Computed values

NaEuBO3 (C2/m) by hybrid DFT (HSE06) -> theoretical min. direct gap 2.30 eV
Dy3CoAlS7 (P63) by hybrid DFT (HSE06) (remark: 4f levels left out) -> theoretical min. direct gap 1.85 eV
CsSH (I4/m) by r²SCAN+rVV10 -> E above hull 0.0 meV atom⁻¹, cohesive energy (E_coh) 3.04 eV per atom, density ρ 3.65 g/cc
Sc4MgNi5 (P4/mmm) by DFT (r2SCAN) -> hyperbolic spectral bandwidth Δ(ħω) 0.00 eV, average interband contribution to Im(ε) in the 800–2500 nm range 19
TlHCl4 (C2/c) by r²SCAN+rVV10 -> hole eff. mass (14° from [101]) 1.1 m₀, hole eff. mass (6° from [10−1]) 12 m₀, hole effective mass along [010] 15 m₀
TlCu6O8Br (Fm-3m) by DFT (r2SCAN) -> theoretical VBM–CBM gap 0.00 eV
Li2ScHfPd2In2 (P-4m2) by DFT (r2SCAN) -> scandium 3d occupation number per atom 1.8, centroid of the occupied Sc 3d PDOS (E_F = 0) -1.54 eV, hafnium 5d occupation number per atom 3.0, centroid of the occupied Hf 5d PDOS (E_F = 0) -1.91 eV, palladium 4d occupation number per atom 9.2, centroid of the occupied Pd 4d PDOS (E_F = 0) -3.42 eV
o'-diphosphorus pentoxide by r²SCAN+rVV10 -> ΔH_f -2.16 eV per atom; vs experiment: P4O10 (hexagonal, R3c): formation enthalpy = -2984 kJ/mol (298 K)
SnAs2 (Pa-3) by r²SCAN+rVV10 -> tin 5s occupation number per atom 1.4, centroid of the occupied Sn 5s PDOS (E_F = 0) -7.91 eV, tin 5p occupation number per atom 2.2, arsenic 4s occupation number per atom 1.7, centroid of the occupied As 4s PDOS (E_F = 0) -11.06 eV, arsenic 4p occupation number per atom 3.5
BaSrCu3CmO7 (Pmm2) by r²SCAN+U -> volume 13.2 Å³/atom
Y3Rh4Sn4 (Immm) by DFT (r2SCAN) -> ω_p 3.21 eV, Fermi velocity v_F (rms) 4.08 ×10⁵ m/s, ρ_0 × λ 20.7 ×10⁻¹⁶ Ω m², lowest Drude plasma frequency 1.95 eV, largest principal plasma frequency 4.30 eV, resistivity scaling figure of merit ρλ for the best axis 12.2 ×10⁻¹⁶ Ω m²
Ag6CdF12 (R-3) by DFT (r2SCAN) -> V_zz at the Ag nucleus 10.3 ×10²¹ V/m², EFG asymmetry (Ag) 0.50, V_zz at the Cd nucleus 2.20 ×10²¹ V/m², EFG asymmetry (Cd) 0.00
RbNaInF5 (C2/c) by DFT (r2SCAN) -> shortest In–F bond length 2.07 Å, shortest Na–F bond length 2.17 Å, shortest Rb–F bond length 2.82 Å
SmSnF7 (P21/c) by DFT (r2SCAN) -> hole effective mass along [010] 9.8 m₀
C2H7O8P2Yb (P-1) by r²SCAN+rVV10 -> stiffness matrix element C45 -5.4 GPa, stiffness matrix element C46 0.3 GPa, stiffness matrix element C56 5.7 GPa
Bi2SF4 (P42/mnm) by r²SCAN shifted to the HSE06 gap -> theoretical offset of the absorption onset above the band gap 0.14 eV, lowest photon energy with direct absorption coefficient α_dir ≥ 10 μm⁻¹ 3.06 eV, α at 589 nm (direct transitions only) 0.00 per μm, photovoltaic efficiency limit of a 0.5 μm film from direct optical transitions 10.6 %